Calculated properties

Compound	Symmetry	System	Theory	Cell volume per atom [A^3/atom]
ordered MgGe$_{0.5}$Si$_{0.5}$As$_2$	I-42m	-	r2SCAN	24
Ti$_4$InO$_2$S	P-6m2	-	r2SCAN	13
ordered W$_{0.375}$Mo$_{0.625}$	Fmmm	-	r2SCAN+SOC	16
FrCsAgAlCl$_6$	F-43m	-	PBEsol+SOC	26
CdSnSiO$_5$	C2/c	under uniaxial strain of -0.8% in the [001] direction	r2SCAN+SOC	12
FrScO$_2$	P6$_3$/mmc	-	HSE03+SOC	17
ordered CuS$_{0.25}$Se$_{0.25}$Te$_{0.5}$	P3m1	-	r2SCAN	21
Ti$_2$MoAl$_5$	I4/mmm	-	LDA	15
Ti5Zr	P-62m	-	PBEsol	18
Pb$_6$CdSe$_7$	I4/mmm	+0.5% equibiaxial strain in (110)	PBEsol	28
WNbZrSnS$_8$	P-1	-	r2SCAN	22
GaAl$_2$P$_3$	Pmn2$_1$	-	PBEsol	20
Ga3AlAs2Bi2	Pmm2	-	PET-OMat-S (machine-learned potential)	28
ordered Ga$_{0.8}$Al$_{0.2}$P$_{0.6}$As$_{0.4}$	Imm2	-	AM05	21
Ba$_2$Rh$_2$Zn	R-3m	-1.6% equibiaxial strain in (0001)	PET-OMat-S (machine-learned potential)	33
Ga3AlNAs3	Pmm2	-	r2SCAN	19